We ran r²SCAN on Heusler CuAuZn2 (Fm-3m) and found that its least plasma energy over polarisations is 9.39 eV, its share of sunlight that a flat surface absorbs is 18 %, its plasmonic quality −ε1/ε2 at 633 nm is 7.10, its reflectance at 633 nm is 93 % and its transmittance of daylight through a film 10 nm thick is 57 %.
When CeSiO₄ (I4₁/amd, tetragonal) is calculated with the Bethe-Salpeter equation (on r²SCAN's bands), the binding energy of the lowest singlet exciton by the Bethe-Salpeter equation is 0.800 eV, the height of the first bright exciton above the lowest singlet is 0.000 meV, the total oscillator strength of the first bright exciton is 1.35 per nm³, the best-polarised oscillator strength of the first bright exciton is 2.0 per nm³ and the height of the lowest singlet exciton above the lowest triplet is 60.5 meV.
We ran r²SCAN+rVV10 on V₂O₅ (P4/n, tetragonal) and found that its lowest optical vibration is 105 cm⁻¹ and its highest vibration at Γ, with the longitudinal shift is 1063 cm⁻¹.
When SrGaSnH (P3m1, trigonal) is calculated with HSE06, the theoretical least direct gap is 1.21 eV.